DFT results

KO3Br(11-20) slab in R3m, 5.9 Å thick layer by HSE06@PBE => ionization energy 7.70 eV
Ga2GeO5(010) slab in Cmcm, 9.8 Å thick layer by GGA-PBEsol => ionization energy 7.79 eV
MgCdZnSe3 in P63mc, (10-10) surface, 7.2 Å film by r²SCAN+D3(BJ) => ionization energy 5.94 eV
Cd2Zn2Se3Te(11-20) slab in R3m, 10.5 Å thick layer by GGA-PBEsol => ionization energy 5.45 eV